DFT results

vdW-DF2 predicts that a (11-20)-oriented surface of HfZrO in P3m1, No. 156 (8.1 Å thick) (remark: doubtful: it includes the strain energy of another functional's geometry) has a surface energy per unit area of 1.70 J m⁻².

HSE gives the (001) surface of W4Mo3 in C2/m (5.2 Å film) a workfunction of 3.97 eV.

N12 gives a V_Cd^{×} center (site 2 of 5) in Cd5ZnS5Se in Cm, No. 8 (36 atoms per supercell) a calculated widest DOS gap near the Fermi level E_F of 1.424 eV and a calculated E_gap (HOMO-LUMO) of 0.000 eV.

r²SCAN+SOC gives a (110)-oriented surface of RuPdGa2 in Fm-3m, No. 225 (10.7 Å thick) (remark: doubtful) a density of states within about 0.2 eV of the Fermi energy of 0.402 states/eV per atom.

MACE-MPA-0 (machine-learned potential) gives TaW2Sn in Ama2, No. 40 a mean atomic volume of 17.2 Å³ per atom.

r²SCAN gives a Pd_Ag center (next to 4 Ag and 8 Al) in Ag3Al5 in P-4m2, No. 115 (on 1 of 12 sublattice sites) a density of states within about 0.4 eV of the Fermi energy of 0.348 states/eV per atom.

GGA-PBEsol predicts that a V_Mo^{×} center in Ti2Mo2C3 in R-3m, No. 166 (28-atom supercell, referenced to the pure elements) has a defect formation enthalpy ΔH_f of 4.47 eV.

HSE gives a Sr_Ba^{×} center in ordered Ba0.5Sr0.5Au2 in P6/mmm, No. 191 (24 atoms per supercell) a density of states within about 0.4 eV of the Fermi energy of 0.285 states/eV per atom.

PET-OMAD-S (machine-learned potential) gives Ti2NbAl3 in P-3m1, No. 164 a formation energy per atom of -0.27 eV atom⁻¹.

GGA-PBEsol predicts that a neutral Ar interstitial in La2TiIr4P3 in P-4m2 (30-atom cell) has a density of states within about 0.4 eV of the Fermi energy of 0.535 states/eV per atom.

LDA predicts that Sn2S2TeSe in Pmc21, No. 26 has a density of states within about 0.4 eV of the Fermi energy of 0.204 states/eV per atom and a mixing energy relative to SnSSe and SnSTe in the Pmc21 structure of 13.05 meV/atom.

r²SCAN predicts that PdAl6Ge2 in P31m, No. 157 has a density of states within about 0.4 eV of the Fermi energy of 0.299 states/eV per atom.